Simulation summary

compound & space group & system & method & remark & result \\
\hline
dolomite-type MgCdC2O6 & R-3 & -4.5% uniaxial strain along [11-20], other dimensions held & DFT-PBEsol & - & strain energy E$_s$ 16.93 meV atom⁻¹; longitudinal stress in uniaxial tension (+) or compression (−) -11.74 GPa \\
C$_{12}$H$_{12}$Br$_2$Cl$_2$CuN$_2$ & P$\bar{1}$, no. 2 & -1.5% (001) biaxial strain & r2SCAN+D3(BJ) & - & maximum spin magnetic moment on a single atom 0.544 μ_B \\
K$_2$TlInSb$_2$ & Cm, no. 8 & - & DFT (r2SCAN) & - & E$_f$ -0.43 eV atom⁻¹ \\
CsCl-type MnPd & - & -1% (111) biaxial strain & DFT-PBEsol & not the ground state & net magnetization 2.18 μB per atom \\
Li$_2$Ba$_2$SbBi & P$\bar{6}$m2, no. 187 & - & HSEsol & - & theoretical E$_g$ 1.14 eV \\
stannite Cu$_2$CdGeSe$_4$ & - & - & hybrid DFT (HSE06) & - & onset energy of strong light absorption (abs. coeff. 10/μm) 1.877 eV; reflectivity at 589 nm 33.41 %; n at 589 nm 3.477; extinction coefficient k at 589 nm 0.917; n at 193 nm 2.140; extinction coefficient k at 193 nm 1.714 \\
Pd$_2$AuAgSn$_4$ & P$\bar{3}$m1, no. 164 & - & DFT (r2SCAN) & - & volume per atom 21.4 A^3/atom \\
LiTaS$_3$ & R3c, no. 161 & - & GW (G0W0 from r2SCAN) & - & theoretical direct gap E$_g$,dir 1.301 eV \\